DFT results

Calculations on an orthorhombic Ag4CuIn(010) slab (Amm2) (d_slab = 5.9 Å) with r2SCAN (remark: doubtful) yield a work function φ of 4.22 eV.
Calculations on the (10-10) surface of CaAuSb (P63mc) (8.1 Å film) with r2SCAN yield a surface formation energy of 0.80 J/m².
With HSE03, we obtain for a tetragonal Ti4IrCu(110) slab (P4/mmm) (d_slab = 4.2 Å) a work function φ of 4.17 eV.
Calculations on an I dopant on a Te site (site 1 of 3) in monoclinic Sr6SeTe5 (C2/m) (substituted fraction x = 1/15) with AM05 (remark: doubtful: it includes the strain energy of another functional's geometry) yield a substitutional energy of 0.50 eV.
Calculations on a neutral vacant O site (site 1 of 3) in monoclinic La2WO6 (P21/c) (36 atoms per supercell, pure elements as reference) with HSE06 yield a ΔE_f of 5.58 eV.
With HSE06, we obtain for Mg substituting for Cu in Cu2HgGeS2Te2 (Fmm2) (1 in 8) a substitutional energy of -0.98 eV.
With PET-OMat-S (machine-learned potential), we obtain for a rhombohedral ordered Cd0.8Zn0.2Se(11-20) slab (R3m) (d_slab = 8.5 Å) a surface formation energy of 0.24 J/m².
Calculations on the (001) surface of CoCu2 (I4/mmm) (16.5 Å film) with r2SCAN yield a calculated bandgap energy of 0.00 eV.
With TM, we obtain for a monoclinic BaAgAsTe3(110) slab (P21/m) (d_slab = 7.8 Å) (remark: doubtful: it includes the strain energy of another functional's geometry) a surface formation energy of 0.35 J/m².
Calculations on a Ru dopant on a Fe site (site 2 of 3) in monoclinic Li4NbFe3O12 (P2) (substituted fraction x = 1/6) with r2SCAN+rVV10 (remark: not the ground state) yield a net magnetic moment of the simulation cell (spin only) of 18 μ_B and a highest spin moment of any atom of 2.375 μ_B.
Calculations on IrNi3CuAl5 (P4mm) with HISS yield a calculated bandgap energy of 0.00 eV.
With LDA, we obtain for the (010) surface of TiRu3P2 (Pmc21) (13.6 Å film) a calculated bandgap energy of 0.00 eV.
Calculations on neutral In on the Rh site in tetragonal MgRh2In (P4/mmm) (32 atoms per supercell, pure elements as reference) with rev-vdW-DF2 (remark: doubtful: it includes the strain energy of another functional's geometry) yield a ΔE_f of 1.37 eV.
Calculations on a rhombohedral Pb3SnS4(10-10) slab (R-3m) (d_slab = 3.6 Å) with PBEsol yield a valence band maximum below the vacuum level of 4.47 eV.
Calculations on monoclinic CsRbH2Br3Cl (C2) with PET-OMat-S (machine-learned potential) yield a formation enthalpy of -1.24 eV atom⁻¹.
With r2SCAN, we obtain for a neutral Bi vacancy in NiBiAsO5 (P-1) (32-atom cell) a mean radial displacement of the defect's first coordination shell (positive outward) of 0.119 angstrom and a maximum host-atom displacement of 0.307 angstrom.
With r2SCAN+D3(BJ)-ATM, we obtain for a H dopant on an O site in scheelite-type SrMoO4 (x_H = 6.25%) (remark: doubtful: differences from other cells or methods may come from unequal k-meshes, smearings or other settings) a highest spin moment of any atom of 0.448 μ_B.
Calculations on a tetragonal MgZn2Al2(100) slab (I4/mmm) (d_slab = 5.8 Å) with HSE06 (remark: doubtful: it includes the strain energy of another functional's geometry) yield a surface formation energy of 1.06 J/m².
Calculations on neutral Zr on the Ga site in hexagonal Zr3GaC2 (P63/mmc) (36 atoms per supercell, pure elements as reference) with r2SCAN yield a ΔE_f of 1.82 eV.
Calculations on a Se dopant on a Ge site in spinel Ni2GeO4 (substituted fraction x = 1/8) with TM (remark: doubtful: it includes the strain energy of another functional's geometry) yield a substitutional energy of 4.55 eV.
Calculations on hexagonal ScAl2B6 (P6/mmm) with PBEsol yield an electronic DOS in a window of about ±0.4 eV centered on the Fermi energy of 0.161 states/eV per atom.
Calculations on a neutral vacant N site (next to 3 Hf and 3 Ti) in triclinic Hf2Ti2N3 (P-1) (calculated in a cell of 35 atoms) with PBEsol yield an electronic DOS in a window of about ±0.4 eV centered on the Fermi energy of 0.436 states/eV per atom.
With BEEF-vdW, we obtain for tetragonal Ni5Au4 (I4/mmm) a net magnetization of 0.21 μ_B/atom.
With PBEsol, we obtain for a neutral S interstitial in LaAuS2 (Pbcm) (32-atom cell, from the pure elements) a ΔE_f of 1.21 eV.
With HSE12, we obtain for a hexagonal ScVB4(11-20) slab (P6/mmm) (d_slab = 4.5 Å) an electronic DOS in a window of about ±0.2 eV centered on the Fermi energy of 0.272 states/eV per atom.
With LDA, we obtain for a neutral Cs vacancy in CsRbHgSn (Amm2) (32-atom cell, from the pure elements) (remark: doubtful: it includes the strain energy of another functional's geometry) a ΔE_f of 1.30 eV.
Calculations on hexagonal GeSi5 (P63mc) with PBEsol yield a lattice constant a of 3.857 angstrom and a lattice constant c of 19.13 angstrom.
Calculations on a neutral vacant Ag site in tetragonal Pd2AgSn (P4/mmm) (32 atoms per supercell, pure elements as reference) with r2SCAN (remark: doubtful: it relaxed to a cell whose proportions differ from the given one's by over 8%) yield a ΔE_f of 0.67 eV.
Calculations on a monoclinic AuAgCuIn3(110) slab (C2/m) (d_slab = 14.1 Å) with GAM yield a work function φ of 4.02 eV.
Calculations on a Hf dopant on a La site in tetragonal ordered Mg0.5Zn0.5La (P4/mmm) (substituted fraction x = 1/16) with HSE06 yield a substitutional energy of 1.35 eV.
With PBEsol+DMFT, we obtain for neutral Co on the Se site in trigonal Ti6CoSe2 (P31m) (calculated in a cell of 27 atoms) a largest local d moment surviving at long times in the paramagnet of 0.197 μ_B and a largest instantaneous d-shell magnetic moment of 1.667 μ_B.
Calculations on monoclinic Li2MgZrSe3S (Pm) with HSE06 yield a direction-averaged hole mass m_h (harmonic mean) of 0.567 m₀.